DFT results

Si on N's site in NbN in P-6m2 (rich limits set by the pure elements or spontaneous vacancies, ignoring other compounds) was studied in optB86b-vdW on r²SCAN geometries (remark: not checked against measurements), where its solution energy (Nb-rich, Si from bulk Si) equals 3.04 eV and its solution energy (N-rich, Si from bulk Si) equals 5.71 eV. Within r²SCAN+rVV10, one NO molecule in densified amorphous SiO2 (at one cell's lowest site, centred 2.51 Å from the nearest atom of the undisturbed glass, closest contact N to O 2.57 Å) (remark: not checked against measurements; the glass is a bond-switching model; the search can miss sites where the gas takes an electron or reacts) is found to have a solution energy (from the free gas, negative if bound) of 0.02 eV and a zero-point correction to the solution energy of 0.05 eV. Within PBEsol on r²SCAN geometries, Pt on N's site in TiN in Fm-3m (remark: not checked against measurements) is found to have a solution energy (against bulk Pt and N2) of 7.10 eV. a-SiOₓ, x = 1.5, with a single Al interstitial (q = +3, EF = Eg/2 above the VBM, average of the lowest-energy sites of all cells) was studied in r2SCAN (remark: not checked against measurements; the glass is a bond-switching model), where its solution energy (against bulk Al) equals 5.68 eV and its solution energy (against a free Al atom) equals 2.10 eV. Within r²SCAN+rVV10 on rescaled r²SCAN geometries, the V_Al–O complex in titanium aluminum carbide Ti2AlC in P63/mmc (oxygen absorbed from gaseous O2 at a site bordered by 3 Ti, counting the cost of creating the vacancy by moving one Al to its elemental phase) (remark: not checked against measurements) is found to have a solution energy (without zero-point energy) of -1.55 eV and a solution energy (with zero-point energy from r2SCAN) of -1.52 eV. He trapped at a vacancy of Cu in CuAl2 in I4/mcm (He next to 10 Al and 3 Cu, one Al atom moved from its own site to a site of Cu, including the vacancy's formation, He taken from He gas, removed Cu referred to the pure element) was studied in r2SCAN (remark: not checked against measurements), where its solution energy (without zero-point energy) equals 2.83 eV and its solution energy (with zero-point energy) equals 2.90 eV. an extra Mo atom in hydrogenated amorphous silicon carbide (SiC:H) with 42% H (charge +2, Fermi level at mid-gap, mean over cells' lowest sites) was studied in HSE06 on r²SCAN geometries (remark: not checked against measurements; the glass is a bond-switching model), where its solution energy (against a free Mo atom) equals -0.54 eV. Hydrogen at an interstitial site in Mo (molybdenum) in Im-3m (H absorbed from H2 gas into its preferred site, coordinated to 4 Mo) was studied in r2SCAN, where its solution energy (without zero-point energy) equals 0.61 eV and its solution energy (with zero-point energy) equals 0.73 eV. Fluorine at an interstitial site in Al (aluminum) in Fm-3m (F absorbed from F2 gas into its preferred site, coordinated to 4 Al) was studied in r²SCAN+rVV10 on rescaled r²SCAN geometries (remark: not checked against measurements), where its solution energy (without zero-point energy) equals -2.23 eV and its solution energy (with zero-point energy from r2SCAN) equals -2.22 eV. Within r²SCAN+rVV10 on r²SCAN geometries, Cu_i in amorphous Al2SiO5 (total cell charge 0, mean over cells of the lowest-energy site) (remark: not checked against measurements; a learned potential made the glass) is found to have a solution energy (against bulk Cu) of 2.67 eV and a solution energy (against a free Cu atom) of -1.46 eV. One Ne atom in hydrogenated amorphous silicon carbonitride (SiCN:H) with 21% H (modelled as Si46N32C26H28) (at one cell's lowest site, centred 2.54 Å from the nearest atom of the undisturbed glass, closest contact Ne to H 2.55 Å) was studied in r²SCAN+rVV10 (remark: not checked against measurements; the glass is a bond-switching model), where its solution energy (from the free gas, negative if bound) equals -0.16 eV and its zero-point correction to the solution energy equals 0.01 eV. One NO molecule in SiOCN (amorphous, 11 at% H, model formula Si40O40N18C10H14) (min.-energy site, 1 cell, d(center–nearest atom) = 2.69 Å in pristine glass, min. contact d(N···H) = 2.44 Å) was studied in PBE0-D3(BJ) on r²SCAN+rVV10 geometries (remark: not checked against measurements; the glass is a bond-switching model; the search can miss sites where the gas takes an electron or reacts), where its solution energy (from the free gas, negative if bound) equals -0.32 eV. Within r2SCAN, Ir_i in amorphous Pd78Cu6Si16 (initially placed in the largest voids and relaxed, averaged over sites) (remark: not checked against measurements; a learned potential made the glass) is found to have a solution energy (against bulk Ir) of 1.14 eV and a solution energy at the easiest hop's saddle (against bulk Ir) of 2.10 eV. Silver at an interstitial site in TiSi2 (titanium disilicide) in Fddd was studied in RPBE on r²SCAN geometries (remark: not checked against measurements), where its solution energy (against bulk Ag) equals 4.17 eV. Al_i in amorphous Si4O5N2 (q = +2, EF = Eg/2 above the VBM, average of the lowest-energy sites of all cells) was studied in DD-PBE0 on r²SCAN geometries (remark: not checked against measurements; a learned potential made the glass; charge or spin leaves the guest in some cells), where its solution energy (against a free Al atom) equals -1.46 eV. Within DD-PBE0 on r²SCAN geometries, an extra Al atom in amorphous Si2N2O (charge 0, mean over cells' lowest sites) (remark: not checked against measurements; a learned potential made the glass; charge or spin leaves the guest in some cells; the guest binds to a flaw of the glass in some cells; the glass settled further in some cells) is found to have a solution energy (against a free Al atom) of -3.10 eV.